zirconium grain-boundary diffusion along the CSL Σ5 (310)[001] symmetric tilt boundary in face-centred cubic copper by GGA-PBEsol (remark: the same calculation in r2SCAN missed its lab check; may depend on the cell's width) => Zr interstitial(cy) migration barrier along [001] 2.02 eV